{"formula": "AsSc₅Te₅", "sg": "#12", "case": "neutral Sc-site vacancy (site 3 of 3), 33-atom cell", "xc": "DFT-r2SCAN", "near-Fermi-level density of states (DOS, window half-width ≈ 0.4 eV) [states/eV per atom]": 0.316}
{"formula": "BaGaZn", "sg": "#62", "xc": "DFT-PBEsol", "elastic-constant Debye temperature T_D [K]": 202.2}
{"formula": "BeCd₃S₂Te₂", "sg": "#160", "xc": "SevenNet-l3i5 (machine-learned potential)", "isotropic shear modulus μ (Hill approximation) [GPa]": 14.96, "Hill-averaged Young's modulus [GPa]": 40.44, "elastic tensor component C11 [GPa]": 65.96, "elastic tensor component C12 [GPa]": 34.33, "elastic tensor component C13 [GPa]": 31.54, "elastic tensor component C33 [GPa]": 84.82}
{"formula": "Cu₃Ga₂Sc(101̄0)", "sg": "#194", "case": "10.7 Å film", "xc": "DFT-r2SCAN", "E_surf [J m⁻²]": 1.5}
{"formula": "F₈SiSr₂", "sg": "#12", "xc": "DFT-r2SCAN", "volume per atom [Å^3/atom]": 14}
{"formula": "Cl₄FrK₃", "sg": "#65", "xc": "DFT-r2SCAN", "cell length a [Å]": 9.302, "unit-cell edge length b [Å]": 13.09, "lattice constant c [Å]": 4.593}
{"formula": "Ag₄RhSc₅(101)", "sg": "#123", "case": "13.0 Å film", "xc": "DFT-r2SCAN", "E_surf [J m⁻²]": 1.4}
{"formula": "ordered Sn₀.₁₈₇₅Ge₀.₈₁₂₅", "sg": "#8", "case": "neutral Sn-site vacancy (site 1 of 3), 48-atom cell, Sn-rich", "xc": "DFT-PBEsol", "defect formation enthalpy ΔH_f [eV]": -0.1}
{"formula": "AgF", "sg": "P63/mmc", "case": "(10-10) surface, 10.6 Å film", "xc": "DFT-HSE06", "remark": "doubtful", "electron affinity χ [eV]": 5.0}
{"formula": "B₂Nb₃", "sg": "#127", "case": "Br-for-B substitution, 1 in 12", "xc": "DFT-PBEsol", "near-Fermi-level density of states (DOS, window half-width ≈ 0.4 eV) [states/eV per atom]": 0.327}
{"formula": "InLaY₂(100)", "sg": "#119", "case": "7.1 Å film", "xc": "vdW-DF-cx", "remark": "doubtful: it includes the strain energy of another functional's geometry", "E_surf [J m⁻²]": 1.2}
{"formula": "Co₃Fe₄Pd(100)", "sg": "#139", "case": "3.8 Å film", "xc": "PBEsol+SOC", "net magnetic moment μ [μB per atom]": 2.1}
{"formula": "Ba2HoNbO6", "sg": "Fm-3m", "case": "(110) surface, 5.9 Å film", "xc": "DFT-HSE06", "largest local spin magnetic moment μ_spin [Bohr magnetons]": 3.911}
{"formula": "Al₅Ni(101̄0)", "sg": "#164", "case": "9.8 Å film", "xc": "DFT-PBEsol", "near-Fermi-level density of states (DOS, window half-width ≈ 0.2 eV) [states/eV per atom]": 0.463}
{"formula": "Ru3Pt4NiAl4", "sg": "Cm", "case": "Cu substituting for Pt (next to 3 Al and 5 Ru), 1 in 12", "xc": "r2SCAN+SOC", "remark": "doubtful: it includes the strain energy of another functional's geometry", "substitutional energy [eV]": 1.3}
{"formula": "Ca₃Cu₂Mn₂Sb₄", "sg": "#164", "xc": "DFT-r2SCAN", "near-Fermi-level density of states (DOS, window half-width ≈ 0.4 eV) [states/eV per atom]": 0.201, "largest local spin magnetic moment μ_spin [Bohr magnetons]": 4.081}